Computed values

monoclinic hafnium dioxide, lanthanum–zirconium defect pair (La_Hf–Zr_Hf), charge +2, spin 3/2, about C1 symmetry, nucleus: Zr with 7 O at 2.05 to 2.19 Å, part of the defect, 7.86 Å from the atom with the most spin by HSE06 (remark: the isotropic part is numerically unsure by about 3 MHz; the isotropic part lacks core polarization) -> ⁹¹Zr isotropic hyperfine coupling constant 4.59 MHz
monoclinic zirconium oxide (space group P2_1/c), silicon–yttrium defect pair (Si_Zr–Y_Zr), charge 0, spin 1/2, about C1 symmetry, nucleus: Zr with 7 O at 2.05 to 2.22 Å, 2.19 Å from the atom with the most spin by HSE06 (remark: a lower, rearranged state exists; the isotropic part is numerically unsure by about 3 MHz; the isotropic part lacks core polarization) -> ⁹¹Zr isotropic hyperfine coupling constant 14.4 MHz